At the DFT-LDA level, zinc metastannate (C2/m, No. 12) ([001] axis strained uniaxially by +3%) shows a V/N of 12.0 Å^3/atom.
At the GGA-PBEsol level, BAlN2 (P-4m2, No. 115) shows a ΔHf of -1.10 eV per atom.